barium uranium telluride (BaUTe$_{4}$) (C2/m, no. 12) by HISS (remark: doubtful: the k-mesh, or the interpolation on it, may be too coarse) => magnetic moment per atom 0.4 μB per atom
Cu$_{2}$GeS$_{3}$(010) surface (Imm2, no. 44), 5.5 Å film by GGA-PBEsol => ionization potential (IP) 4.9 eV
Ga$_{2}$AlAsSb$_{2}$ (C222, no. 21), Sn$_{As}$, 25% Sn by r²SCAN => a 6.008 Å, lattice constant b 18.20 Å, cell length c 6.010 Å, average distance from the impurity site to the 4 nearest atoms 2.638 Å, relative change in volume per atom 2.012 %
Nb-W compound Nb$_{8}$W (I4/mmm, no. 139), (110) facet, 6.9 Å film by HSE06 => theoretical energy band gap 0.0 eV